* (100)-oriented NbTaO5 surface (Pmn21, orthorhombic), 3.9 Å thick: CHGNet 0.3.0 (machine-learned potential) surface energy 0.4 J/m2
* (11-20)-oriented Ga3PAs2 surface (P3m1, trigonal), 3.9 Å thick: r²SCAN+D3(BJ) calculated band gap 2.0 eV
* NbTa5C3N3 (Amm2, orthorhombic): PET-OMAD-S (machine-learned potential) bulk modulus 280 GPa
* TiPdSi (F-43m), (110) surface, 8.2 Å film: HSE03 (remark: doubtful: the step to a band edge, which was taken from another method's bands, may not hold here) electron affinity 3.9 eV
* CoBr2, sheet: DFT (r2SCAN) lattice constant a 3.740 Å, mean distance to the nearest neighbour 2.587 Å, height between the outermost atoms 2.852 Å, mean distance from Co to its 6 nearest neighbours 2.587 Å
* Al2NiRu (P4/mmm, tetragonal): DFT (PBE) (remark: without LO-TO splitting) highest zone-center phonon 370 cm-1
* Al5SbP3As (P1, triclinic): MACE-MPA-0 (machine-learned potential) formation energy -0.5 eV/atom
* Sn2Mn3V2Ta (Amm2, orthorhombic): DFT (PBEsol) magnetic moment 0.6 μB/atom